Computed values

Task: estimate the PBEsol ΔSCF on r²SCAN geometries result for Ta(W)-O(Se) in 2H-WSe2 (2H polytype, at the measured lattice, charge -1, atom: W with 1 O at 2.07 Å and 5 Se at 2.52 to 2.54 Å, 2.1 Å from the defect) (remark: such values missed their lab check, which had only other elements).
Answer: binding-energy shift of the W 4f photoemission peak from its position in the defect-free material -0.17 eV